SrRh$_{2}$(SeO$_{3}$)$_{4}$ in P2/m / r2SCAN+SOC / spin splitting ΔE$_{VB}$: 0.00 meV / valence-band spin-splitting strength α$_{v}$: 0.00 eV Å / spin-orbit-induced spin splitting in the conduction band: 0.00 meV / coefficient α of the linear-in-k spin splitting in the conduction band: 0.00 eV Å
Rb$_{2}$GaAs$_{2}$ in P2$_{1}$/c / r2SCAN+SOC / spin splitting ΔE$_{VB}$: 0.00 meV / valence-band spin-splitting strength α$_{v}$: 0.00 eV Å / spin-orbit-induced spin splitting in the conduction band: 0.00 meV / coefficient α of the linear-in-k spin splitting in the conduction band: 0.00 eV Å
Ag2Br8Th in C2/m / r2SCAN+SOC / spin splitting ΔE$_{VB}$: 0.00 meV / valence-band spin-splitting strength α$_{v}$: 0.00 eV Å / spin-orbit-induced spin splitting in the conduction band: 0.00 meV / coefficient α of the linear-in-k spin splitting in the conduction band: 0.00 eV Å
K$_{2}$ZnSi$_{2}$O$_{6}$ in C222$_{1}$ / r2SCAN+SOC / spin splitting ΔE$_{VB}$: 0.00 meV / spin-orbit-induced spin splitting in the conduction band: 0.00 meV
Rb$_{2}$Al$_{2}$As$_{2}$O$_{7}$ in P$\bar{3}$m1 / r2SCAN+SOC / spin splitting ΔE$_{VB}$: 0.00 meV / valence-band spin-splitting strength α$_{v}$: 0.00 eV Å / spin-orbit-induced spin splitting in the conduction band: 0.00 meV / coefficient α of the linear-in-k spin splitting in the conduction band: 0.00 eV Å
Ca$_{3}$MoN$_{4}$ in Pnma / r2SCAN+SOC / spin splitting ΔE$_{VB}$: 0.00 meV / valence-band spin-splitting strength α$_{v}$: 0.00 eV Å / spin-orbit-induced spin splitting in the conduction band: 0.00 meV / coefficient α of the linear-in-k spin splitting in the conduction band: 0.00 eV Å
Cs$_{2}$Cd$_{2}$SnTe$_{4}$ in C2/m / r2SCAN+SOC / spin splitting ΔE$_{VB}$: 0.00 meV / valence-band spin-splitting strength α$_{v}$: 0.00 eV Å / spin-orbit-induced spin splitting in the conduction band: 0.00 meV / coefficient α of the linear-in-k spin splitting in the conduction band: 0.00 eV Å
Li$_{4}$CaB$_{10}$O$_{16}$(OH)$_{4}$ in Pnc2 / r2SCAN+SOC / spin splitting ΔE$_{VB}$: 0.00 meV / spin-orbit-induced spin splitting in the conduction band: 0.00 meV
triclinic hilgardite (Ca$_{2}$B$_{5}$O$_{9}$Cl·H$_{2}$O) in P1 / r2SCAN+SOC / spin splitting ΔE$_{VB}$: 1 meV / spin-orbit-induced spin splitting in the conduction band: 0.00 meV
Cs$_{3}$Sr$_{2}$CaF$_{9}$ in P$\bar{3}$m1 / r2SCAN+SOC / spin splitting ΔE$_{VB}$: 0.00 meV / valence-band spin-splitting strength α$_{v}$: 0.00 eV Å / spin-orbit-induced spin splitting in the conduction band: 0.00 meV / coefficient α of the linear-in-k spin splitting in the conduction band: 0.00 eV Å
K$_{2}$CdCr$_{2}$O$_{8}$·2H$_{2}$O in P$\bar{1}$ / r2SCAN+SOC / spin splitting ΔE$_{VB}$: 0.00 meV / valence-band spin-splitting strength α$_{v}$: 0.00 eV Å / spin-orbit-induced spin splitting in the conduction band: 0.00 meV / coefficient α of the linear-in-k spin splitting in the conduction band: 0.00 eV Å
K$_{2}$Tl$_{2}$SnO$_{6}$ in C2/m / r2SCAN+SOC / spin splitting ΔE$_{VB}$: 0.00 meV / valence-band spin-splitting strength α$_{v}$: 0.00 eV Å / spin-orbit-induced spin splitting in the conduction band: 0.00 meV / coefficient α of the linear-in-k spin splitting in the conduction band: 0.00 eV Å
Mg$_{2}$FeH$_{6}$ in Fm$\bar{3}$m / r2SCAN+SOC / spin splitting ΔE$_{VB}$: 0.00 meV / valence-band spin-splitting strength α$_{v}$: 0.00 eV Å / spin-orbit-induced spin splitting in the conduction band: 0.00 meV / coefficient α of the linear-in-k spin splitting in the conduction band: 0.00 eV Å
Cs$_{2}$HfS$_{3}$ in Cmcm / r2SCAN+SOC / spin splitting ΔE$_{VB}$: 0.00 meV / valence-band spin-splitting strength α$_{v}$: 0.00 eV Å / spin-orbit-induced spin splitting in the conduction band: 0.00 meV / coefficient α of the linear-in-k spin splitting in the conduction band: 0.00 eV Å
Sr$_{6}$GeO$_{8}$ in Fm$\bar{3}$m / r2SCAN+SOC / spin splitting ΔE$_{VB}$: 0.00 meV / valence-band spin-splitting strength α$_{v}$: 0.00 eV Å / spin-orbit-induced spin splitting in the conduction band: 0.00 meV / coefficient α of the linear-in-k spin splitting in the conduction band: 0.00 eV Å
KLi$_{2}$Sc$_{3}$S$_{6}$ in C2/m / r2SCAN+SOC / spin splitting ΔE$_{VB}$: 0.00 meV / valence-band spin-splitting strength α$_{v}$: 0.00 eV Å / spin-orbit-induced spin splitting in the conduction band: 0.00 meV / coefficient α of the linear-in-k spin splitting in the conduction band: 0.00 eV Å
CaAgP3O9 in P-1 / r2SCAN+SOC / spin splitting ΔE$_{VB}$: 0.00 meV / valence-band spin-splitting strength α$_{v}$: 0.00 eV Å / spin-orbit-induced spin splitting in the conduction band: 0.00 meV / coefficient α of the linear-in-k spin splitting in the conduction band: 0.00 eV Å
C12H6Li2O4 in P21/c / r2SCAN+SOC / spin splitting ΔE$_{VB}$: 0.00 meV / valence-band spin-splitting strength α$_{v}$: 0.00 eV Å / spin-orbit-induced spin splitting in the conduction band: 0.00 meV / coefficient α of the linear-in-k spin splitting in the conduction band: 0.00 eV Å
KBe2(BO3)F2 in R-3c / r2SCAN+SOC / spin splitting ΔE$_{VB}$: 0.00 meV / valence-band spin-splitting strength α$_{v}$: 0.00 eV Å / spin-orbit-induced spin splitting in the conduction band: 0.00 meV / coefficient α of the linear-in-k spin splitting in the conduction band: 0.00 eV Å
InAs in P42/mnm / r2SCAN+SOC / spin splitting ΔE$_{VB}$: 0.00 meV / valence-band spin-splitting strength α$_{v}$: 0.00 eV Å / spin-orbit-induced spin splitting in the conduction band: 0.00 meV / coefficient α of the linear-in-k spin splitting in the conduction band: 0.00 eV Å
C$_{16}$H$_{16}$O$_{14}$U in P$\bar{1}$ / r2SCAN+SOC / spin splitting ΔE$_{VB}$: 0.00 meV / valence-band spin-splitting strength α$_{v}$: 0.00 eV Å / spin-orbit-induced spin splitting in the conduction band: 0.00 meV / coefficient α of the linear-in-k spin splitting in the conduction band: 0.00 eV Å
Fr2(OH)Br in P21/m / r2SCAN+SOC / spin splitting ΔE$_{VB}$: 0.00 meV / valence-band spin-splitting strength α$_{v}$: 0.00 eV Å / spin-orbit-induced spin splitting in the conduction band: 0.00 meV / coefficient α of the linear-in-k spin splitting in the conduction band: 0.00 eV Å
HgUO$_{4}$ in Cmmm / r2SCAN+SOC / spin splitting ΔE$_{VB}$: 0.00 meV / valence-band spin-splitting strength α$_{v}$: 0.00 eV Å / spin-orbit-induced spin splitting in the conduction band: 0.00 meV / coefficient α of the linear-in-k spin splitting in the conduction band: 0.00 eV Å
AuPCl4 in P21/c / r2SCAN+SOC / spin splitting ΔE$_{VB}$: 0.00 meV / valence-band spin-splitting strength α$_{v}$: 0.00 eV Å / spin-orbit-induced spin splitting in the conduction band: 0.00 meV / coefficient α of the linear-in-k spin splitting in the conduction band: 0.00 eV Å
Bi$_{2}$PdZrO$_{6}$ in C2 / r2SCAN+SOC / spin splitting ΔE$_{VB}$: 5 meV / valence-band spin-splitting strength α$_{v}$: 0.08 eV Å / spin-orbit-induced spin splitting in the conduction band: 64 meV
Li2MgTeSe4 in Imma / r2SCAN+SOC / spin splitting ΔE$_{VB}$: 0.00 meV / valence-band spin-splitting strength α$_{v}$: 0.00 eV Å / spin-orbit-induced spin splitting in the conduction band: 0.00 meV / coefficient α of the linear-in-k spin splitting in the conduction band: 0.00 eV Å
Nb$_{2}$PS$_{10}$ in P2$_{1}$2$_{1}$2 / r2SCAN+SOC / spin splitting ΔE$_{VB}$: 1 meV / spin-orbit-induced spin splitting in the conduction band: 0.00 meV
KTlHgF$_{6}$ in P312 / r2SCAN+SOC / spin splitting ΔE$_{VB}$: 68 meV / spin-orbit-induced spin splitting in the conduction band: 0.00 meV
Ca$_{5}$Ge$_{3}$O$_{11}$ in P$\bar{1}$ / r2SCAN+SOC / spin splitting ΔE$_{VB}$: 0.00 meV / valence-band spin-splitting strength α$_{v}$: 0.00 eV Å / spin-orbit-induced spin splitting in the conduction band: 0.00 meV / coefficient α of the linear-in-k spin splitting in the conduction band: 0.00 eV Å
SnAs2Te4 in R-3m / r2SCAN+SOC / spin splitting ΔE$_{VB}$: 0.00 meV / valence-band spin-splitting strength α$_{v}$: 0.00 eV Å / spin-orbit-induced spin splitting in the conduction band: 0.00 meV / coefficient α of the linear-in-k spin splitting in the conduction band: 0.00 eV Å
LiAs in P2$_{1}$/c / r2SCAN+SOC / spin splitting ΔE$_{VB}$: 0.00 meV / valence-band spin-splitting strength α$_{v}$: 0.00 eV Å / spin-orbit-induced spin splitting in the conduction band: 0.00 meV / coefficient α of the linear-in-k spin splitting in the conduction band: 0.00 eV Å
C$_{14}$H$_{14}$N$_{4}$O$_{6}$ in P$\bar{1}$ / r2SCAN+SOC / spin splitting ΔE$_{VB}$: 0.00 meV / valence-band spin-splitting strength α$_{v}$: 0.00 eV Å / spin-orbit-induced spin splitting in the conduction band: 0.00 meV / coefficient α of the linear-in-k spin splitting in the conduction band: 0.00 eV Å